* DyPdGa2 (Cmcm): DFT (PBE) bulk elastic modulus 97 GPa
* NaSi2O4(OH) (P1): r2SCAN meta-GGA high-frequency dielectric constant ε∞ (r2SCAN) 2.21
* Pb(BF4)2 (C2): r²SCAN+rVV10 density 4.22 g cm⁻³, cohesive energy 5.06 eV/atom
* Nb3B4H4 (Cmmm), NM calculation: r2SCAN meta-GGA calculated Eg 0.00 eV
* zirconium trichloride (ZrCl3) (Cmcm): r²SCAN+D4 maximum on-site magnetic moment 0.21 μB, magnetization 0.00 T, energy gain of the FM state over the most stable alternative spin configuration -12 meV per magnetic atom
* CoMn2F6 (C2/c): r²SCAN+U calculated smallest valence-to-conduction band separation at the same k-point 3.69 eV
* Mg2Cr3MoO8 (R-3m): r2SCAN meta-GGA volume per atom 10.7 Å³ per atom
* lithium orthovanadate (Li3VO4) (I-42m): r²SCANh heat of formation -2.55 eV/atom